Task: estimate the r²SCAN result for the (0001) face of hexagonal LaH$_{3}$O$_{3}$ (thickness t = 5.7 Å).
Answer: ionisation energy 5.72 eV

Q: What does N12 give for the (110) face of Cs$_{2}$SiH$_{6}$ [Fm$\bar{3}$m] (thickness t = 8.9 Å)?
A: The ionisation energy is 3.93 eV.

Task: estimate the HSE12s result for a (11$\bar{2}$0)-oriented film of KNaGe$_{2}$As$_{2}$ (≈8-Å-thick layer).
Answer: ionisation energy 3.45 eV

Task: estimate the r²SCAN result for the (010) surface of Pb5CdSe6 [C2/m] (19.1 Å film).
Answer: ionisation energy 4.71 eV

Task: estimate the sX-LDA result for the (100) surface of AgIBr2 [C2/m] (3.7 Å film).
Answer: ionisation energy 6.42 eV

Task: estimate the HSE06@PBE result for the (100) face of Al$_{2}$BP$_{2}$As [I$\bar{4}$m2] (thickness t = 3.6 Å).
Answer: ionisation energy 5.63 eV

Q: What does HSEsol give for a sheet of In2S2Se [R-3m] (2 layers) (remark: doubtful: the cells may differ in a second way, such as a distortion that only some of them made, so their differences needn't come from the stated change)?
A: The ionisation energy is 6.87 eV.

Q: What does HSE06@PBE give for a 2D form of Sb$_{2}$SeS$_{2}$?
A: The ionisation energy is 5.46 eV.

Task: estimate the r2SCAN+rVV10 result for the (010) face of ferrous pyrophosphate [P2$_{1}$/c] (thickness t = 9.8 Å).
Answer: ionisation energy 4.32 eV

Task: estimate the AM05 result for the (110) face of CuBiSF$_{2}$ [Cmcm] (thickness t = 7.3 Å).
Answer: ionisation energy 5.58 eV

Task: estimate the PBEsol result for the (001) surface of MgV2O6 [C2/c] (10.8 Å film).
Answer: ionisation energy 8.18 eV

Task: estimate the r²SCAN result for the (11$\bar{2}$0) face of BaMgAsH [P3m1] (thickness t = 9.0 Å).
Answer: ionisation energy 4.24 eV

Task: estimate the mBEEF result for a sheet of BiAsSe3 [R3m] (3 layers) (remark: doubtful).
Answer: ionisation energy 5.94 eV

Q: What does mBEEF give for a 2D form of LuInI$_{6}$ [C2] (2-layer stack)?
A: The ionisation energy is 7.02 eV.

Q: What does r2SCAN+D3(BJ) give for the (100) surface of ZnTiO3 [P-1] (9.9 Å film)?
A: The ionisation energy is 6.83 eV.

Task: estimate the rev-vdW-DF2 result for the (100) face of barite-type barium chromate (thickness t = 13.5 Å).
Answer: ionisation energy 5.73 eV

Task: estimate the PBEsol result for the (110) face of Pb$_{2}$Sn$_{2}$SSe$_{3}$ [P4mm] (thickness t = 14.9 Å).
Answer: ionisation energy 4.10 eV

Task: estimate the rVV10 result for a 2D form of MoSTe [Pmmn] (2-layer stack).
Answer: ionisation energy 5.11 eV

Q: What does HSE06 give for the (100) face of ordered In$_{0.5}$Al$_{0.5}$Se [P$\bar{1}$] (thickness t = 4.9 Å)?
A: The ionisation energy is 5.47 eV.

Q: What does MS-B86bl give for the (11$\bar{2}$0) face of Sc$_{2}$GeTe [R3m] (thickness t = 4.0 Å)?
A: The ionisation energy is 3.88 eV.

Task: estimate the r2SCAN+D4 result for the (010) surface of Hg2Zn2STe3 [Cm] (8.7 Å film).
Answer: ionisation energy 5.53 eV

Q: What does PBEsol give for a (100)-oriented film of KGeF$_{3}$ (roughly 14 angstroms thick, using the ordered phase's crystallographic axes, outermost potassium atoms replaced by rubidium)?
A: The ionisation energy is 4.89 eV.

Q: What does r²SCAN give for phosphorus-site tellurium in a sheet of LiAlP$_{2}$S$_{6}$ (on 1 of 8 sublattice sites)?
A: The ionisation energy is 5.86 eV.

Q: What does LDA give for the (100) surface of LaSeCl [Pnma] (15.0 Å film)?
A: The ionisation energy is 5.98 eV.